## TiPtTe4 [No. 164], neutral V_Te center (next to 3 Pt), 24-atom simulation cell, with respect to the elemental phases
PET-OMAD-S (machine-learned potential) results
remark: doubtful: it includes the strain energy of another functional's geometry
formation energy: 1.8 eV

## Rb2RuI6 [No. 225], (111) surface, 6.4-Å-thick slab
DFT-r2SCAN results
surface energy: 0.1 J/m²